Computed values

When Al₂Au₁₀La (#69) is calculated with DFT (r2SCAN), the states at Fermi level with spin-orbit coupling is 0.36 per eV per atom.

When Ca₂GeSi₂ (#12) is calculated with DFT (r2SCAN), the states at the Fermi level per eV per atom of its element (Ca 3d) is 0.18, the states at the Fermi level per eV per atom of its element (Ge 4s) is 0.050, the states at the Fermi level per eV per atom of its element (Ge 4p) is 0.21 and the states at the Fermi level per eV per atom of its element (Si 3p) is 0.25.

We ran DFT (r2SCAN) on FePd4Cu (Cmmm) and found that its mean Bader charge (Fe) is 0.84 e, its mean Bader charge (Pd) is -0.26 e and its mean Bader charge (Cu) is 0.18 e.

When Cu₂Ba₃Sb₄ (#12) is calculated with r²SCAN+rVV10, the interband ε2 (0.5 eV) is 14, the interband ε2 (0.75 eV) is 10, the interband ε2 (1 eV) is 6.0, the interband ε2 (1.25 eV) is 4.2, the interband ε2 (1.5 eV) is 5.9 and the interband ε2 (2 eV) is 8.1.

We ran r²SCAN+rVV10 shifted to the HSE06 gap on C₅H₆O₄ (#2) and found that its onset of direct absorption at 1 per μm is 5.18 eV, its theoretical onset above band gap is 0.06 eV, its onset of direct absorption at 10 per μm is 5.19 eV, its direct absorption at 589 nm is 0.00 per μm and its efficiency of an ideal solar cell 0.5 μm thick by direct absorption is 0.0 %.

We ran DFT (r2SCAN) on Zn₁₇HfCa (#160) and found that its wavelength (dip in reflectance) is 600 nm and its reflectance (dip in reflectance) is 60 %.

When Ni5Pt7 (Pm) is calculated with DFT (r2SCAN), the electrons per atom (filled shells, Ni 3d) is 8.7, the band centre from the Fermi level (filled shells, Ni 3d) is -2.25 eV, the electrons per atom (filled shells, Pt 5d) is 9.0 and the band centre from the Fermi level (filled shells, Pt 5d) is -3.54 eV.

When ZnTi₅ (#189) is calculated with DFT (r2SCAN), the states at the Fermi level is 0.49 per eV per atom.

When TaV2Sn (P4/mmm) is calculated with DFT (r2SCAN), the states at the Fermi level is 0.75 per eV per atom.

We ran DFT (r2SCAN) on ZnRh₅ (#65) and found that its width of hyperbolic range is 0.00 eV and its mean interband ε2 from 800 to 2500 nm is 100.

We ran r²SCAN+rVV10 shifted to the HSE06 gap on AcHBr2 (P63/mmc) and found that its refractive index at long wavelengths is 1.96, its electronic permittivity is 3.85, its refractive index at 589 nm is 2.01, its birefringence at long wavelengths is 0.072, its birefringence at 589 nm is 0.081 and its Abbe number is 30.

When AlZnAg (#156) is calculated with DFT (r2SCAN), the mean Bader charge (Ag) is -0.47 e, the mean Bader charge (Zn) is -0.20 e and the mean Bader charge (Al) is 0.66 e.

When CuTa₅S (#216) is calculated with DFT (r2SCAN), the unscreened plasma energy of free electrons is 1.50 eV, the lowest plasmon is 21.47 eV, the sunlight absorbed by an opaque piece is 45 %, the daylight through a 10 nm film is 21 % and the mean interband ε2 from 800 to 2500 nm is 39.

We ran DFT (r2SCAN) on PuRb₂CsF₆ (#14) and found that its site moments (Pu) is 4.37 μB.

When AgCsF₃ (#140) is calculated with hybrid DFT (HSE06), the theoretical band gap is 1.97 eV.

We ran DFT (r2SCAN) on ScAgSe₂ (#19) and found that its bulk modulus is 64 GPa.

We ran DFT (r2SCAN) on Yb3TlN (Pm-3m) and found that its net moment is 0.32 μB/atom.

We ran DFT (r2SCAN) on ZrV2 (P63/mmc) and found that its nearest neighbours (V–V) is 2.60 Å and its nearest neighbours (Zr–V) is 3.06 Å.

When GaFeTi (#189) is calculated with r²SCAN + spin-orbit coupling, the magnetic anisotropy constant is 0.51 MJ/m³ and the magnetic anisotropy energy is 0.13 meV per magnetic atom.

When Y5AuSe4 (I4/m) is calculated with DFT (r2SCAN), the shear modulus is 43.3 GPa, the Young's modulus is 109 GPa, the Poisson ratio is 0.26, the density is 6.48 g/cm³, the hydrostatic bulk modulus is 75.0 GPa and the universal anisotropy index is 1.0.

When C₁₄H₁₀CuN₂O₁₁Sr (#2) is calculated with r²SCAN+rVV10 shifted to the HSE06 gap, the onset of direct absorption at 1 per μm is 3.53 eV, the theoretical onset above band gap is 0.16 eV, the onset of direct absorption at 10 per μm is 4.38 eV, the direct absorption at 589 nm is 0.00 per μm and the efficiency of an ideal solar cell 0.5 μm thick by direct absorption is 0.4 %.

When Ga₂Sr₃SbO₉ (#164) is calculated with DFT (r2SCAN), the nearest neighbours (Ga–O) is 1.96 Å, the nearest neighbours (Sb–O) is 1.96 Å and the nearest neighbours (Sr–O) is 2.74 Å.

We ran DFT (r2SCAN) on Rh5AgIn4 (P4/mmm) and found that its field gradient Vzz (Ag) is 0.70 ×10²¹ V/m² and its field gradient's asymmetry (Ag) is 0.00.

In the lab, SrNa2GeS4 (R3c) shows a density of 2.998 g/cm³ (trigonal, calculated from lattice parameters). When SrNa₂GeS₄ (#161) is calculated with DFT (r2SCAN), the energy above hull is 0.0 meV/atom, the cohesive energy is 3.84 eV/atom and the density is 2.96 g/cm³.